Calculated properties

Formula, Symmetry, Case, Functional, Remark, Result
BaAlBO₃F₂, P6̄2c, -0.75% uniaxial strain parallel to [0001], GGA-PBEsol, -, energy difference ΔE with respect to the unstrained lattice 0.460 meV atom⁻¹; stress along the uniaxial loading direction (positive for tension) -0.654 GPa
In₇GaTeSe₇, P3m1, "+4.5% shear, axes [112̄0] and [11̄00]", PET-MAD-S 1.6+D3(BJ) (machine-learned potential), -, energy difference ΔE with respect to the unstrained lattice 4.375 meV atom⁻¹; stress in shear 1.044 GPa
Sb₂Se₂Te, R3̄m, "(0001) in-plane biaxial strain of +3%, no out-of-plane cell relaxation", PBE+D3(BJ), -, energy difference ΔE with respect to the unstrained lattice 16.18 meV atom⁻¹; direction-averaged in-plane stress σ_ip (positive for tension) 2.935 GPa
Zr₂WMoS₈, Pm, "(001) biaxial strain, ε = +2%", GFN1-xTB (tight binding), doubtful: it relaxed to a cell whose proportions differ from the given one's by over 8%, energy difference ΔE with respect to the unstrained lattice 8.227 meV atom⁻¹; direction-averaged in-plane stress σ_ip (positive for tension) 3.306 GPa
caesium lead chloride, R3m, "(0001) biaxial strain, ε = -0.5%", SevenNet-l3i5 (machine-learned potential), doubtful, energy difference ΔE with respect to the unstrained lattice 0.143 meV atom⁻¹; direction-averaged in-plane stress σ_ip (positive for tension) -0.122 GPa
K₂SnTe₃, Cmce, "(010) biaxial strain, ε = -2.25%", PBE+D3, -, energy difference ΔE with respect to the unstrained lattice 4.312 meV atom⁻¹; direction-averaged in-plane stress σ_ip (positive for tension) -0.871 GPa
ScTaPb₂Ge₂, C2, "(100) biaxial strain, ε = +1.5%", CHGNet 0.3.0 (machine-learned potential), -, energy difference ΔE with respect to the unstrained lattice 3.244 meV atom⁻¹; direction-averaged in-plane stress σ_ip (positive for tension) 1.484 GPa
BeZnS₂, R3m, "(0001) in-plane biaxial strain of +3%, no out-of-plane cell relaxation", MACE-MPA-0 (machine-learned potential), -, energy difference ΔE with respect to the unstrained lattice 17.03 meV atom⁻¹; direction-averaged in-plane stress σ_ip (positive for tension) 4.970 GPa